Compound & Case & Method & Remark & N$_s$↑ − N$_s$↓ in the atom's PAW sphere [electrons] & p contribution to the atom's net spin in its projector augmented-wave (PAW) sphere [electrons] & d-orbital spin population in the atom's PAW sphere [electrons] \\
\hline
amorphous InGaZnO4 of low density (5.24 g/cm³) & Zn atom (neighbours O at 1.90, 1.95, 2.03 and 2.30 Å; H at 1.76 Å; nearest metal Ga at 2.90 Å; 1.76 Å from the defect) at interstitial H (charge 0; as H on metal; nearest metals Zn at 1.8 Å, In at 2.7 Å, In at 3.0 Å, Zn at 3.4 Å and Zn at 3.5 Å) & LAK on r²SCAN geometries & a learned potential made the glass; this form is never the stable one in HSE06 & -0.008 & 0.028 & 0.075 \\